First-principles data

Compound & Space group & Case & Theory & Remark & Result \\
\hline
SrBa4Se4S & Immm & - & HSE06 & - & calculated lowest direct band-gap energy E_dir 3.031 eV \\
Rb3NiO2 & P42/mnm & spins alternating (001) planes & r2SCAN & doubtful: the run may have ended in a false, metastable or unconverged electronic or spin state & density of electronic states g(E) within roughly 0.4 eV on either side of the Fermi level 0.293 states/eV per atom; maximum local spin moment 0.854 μ_B; energy with respect to the ferromagnetically initialized state 104.0 meV per Ni atom \\
Ca2H3Br & P-3m1 & +0.8% uniaxial strain along [0001] & HSE06 & - & mean atomic volume 15.2 Å3/atom \\
MgMnSe2 & P-4m2 & at 1.5 GPa & PBEsol & - & calculated energy gap 0.65 eV \\
Cu2In3Au2 & C2/m & - & optB88-vdW & doubtful: it includes the strain energy of another functional's geometry & formation energy 0.03 eV/atom \\
CaIn2Sb & P4/mmm & - & r2SCAN & doubtful & mean magnitude of the group velocity on the Fermi surface 8.040 10⁵ m/s \\
α-NiMoO4 & - & +2.4% biaxial strain in the (001) plane & PBEsol & - & mean atomic volume 12.2 Å3/atom \\
SrB2PtO6 & R-3 & - & LDA & doubtful: it includes the strain energy of another functional's geometry & formation energy -2.36 eV/atom \\
Ti2Mn3Al & Cmmm & - & r2SCAN & doubtful & ρ_calc 5.550 g/cc; mean distance to the closest neighbouring atom 2.612 Å; lattice parameter a 4.378 Å; cell length b 12.85 Å; c-axis lattice parameter 3.058 Å; Ti-site bond length averaged over the 8 nearest neighbours 2.641 Å \\
SiF4 & C2/c & - & r2SCAN+rVV10 & - & electron effective mass m* 0.62 m0 \\
C4N5Se3 & P-1 & -1% biaxial strain in the (001) plane & r2SCAN+D3(BJ) & doubtful: the average over energy may be far from the value at the Fermi level itself, and can even change the other way & density of electronic states g(E) within roughly 0.4 eV on either side of the Fermi level 0.182 states/eV per atom \\
In2Al3P5 & R3m & +2% biaxial strain in the (0001) plane, other dimensions held & TPSS & - & electron effective mass m* 0.36 m0 \\
Li2HgSiSe4 & I-42m & - & WC & - & formation energy -0.77 eV/atom \\
ZnNi5 & R32 & - & HSE06 & - & calculated energy gap 0.00 eV \\
Ti2Co3NiSi4 & C222 & - & WC & doubtful: it includes the strain energy of another functional's geometry & formation energy -0.67 eV/atom \\
CoNiCuAl2 & P3m1 & at 12 GPa & r2SCAN & - & volumetric change -6.639 % \\